When the reaction Rh(cod)(Cp)* + O* → Rh(cyclo[CCHCHCHCH])(cod)* + OH* on Rh(111) precovered with 7.6 O per nm² (1.57 nm² cell, cod: 1,5-cyclooctadiene) is calculated with rev-vdW-DF2 (remark: this method missed its lab check on clean surfaces' barriers; the layer rearranges into a higher form than its reference, and a lower one may exist; the search may have missed a lower arrangement of the layer; the clean surface's cell may differ in width), the transition-state destabilisation relative to the clean surface, both energies referenced to the gas (positive = less stable) is 0.48 eV.
We ran r2SCAN ΔSCF on r2SCAN+rVV10 geometries on a surface Ta atom (bonded to 5 N, and to O of the adsorbate; 0.6 Å below the adsorbate-free surface's top heavy atom) beside intact adsorbed iPrOH on structurally distorted (100)-oriented cubic TaN with a bare surface (adsorption density 0.65 nm⁻²) (remark: its lab check passed, but had no case like this; the thin slab distorts; the surface is metastable, as it has a lower form; the slab is probably too thin, so it may be 0.4 eV off) and found that its ΔBE(Ta 4f7/2) vs. the substrate peak is -0.08 eV, its Ta 4f7/2 core-level shift excluding final-state screening, relative to the same line of the substrate is -0.21 eV and its ΔBE_final(Ta 4f7/2) vs. substrate peak is 0.13 eV.
When an In atom (neighbours O at 2.11, 2.14, 2.17, 2.17 and 2.30 Å; nearest metal Zn at 3.00 Å; 2.15 Å from the defect) at an O vacancy (charge +2; the missing O was bonded to 4 In; nearest metals In at 2.1 Å, In at 2.2 Å, In at 2.4 Å, In at 2.8 Å and In at 3.6 Å) in amorphous In-Zn mixed oxide with a molar In-to-Zn ratio of 5:1 is calculated with LAK on r2SCAN geometries (remark: such values missed their lab check, which had only other elements; a learned potential made the glass), the C_Q (e²qQ/h) of ¹¹⁵In is 277 MHz and the EFG asymmetry parameter η is 0.65.
We ran harmonic transition-state theory on optB88-vdW//rev-vdW-DF2 on the ring-opening step cyclo[C(CHC)CHCHCHCH]* -> CHCHCHCHCCHC* on the Ru(10-11) surface (remark: the same calculation in rev-vdW-DF2 missed its lab check on barriers) and found that its base-10 logarithm of the forward reaction rate constant in s⁻¹ at 200 °C is 4.1, its base-10 logarithm of the forward reaction rate constant in s⁻¹ at 300 °C is 5.6, its base-10 logarithm of the forward reaction rate constant in s⁻¹ at 400 °C is 6.7 and its log10(k_rev/s⁻¹) at 300 °C is 6.7.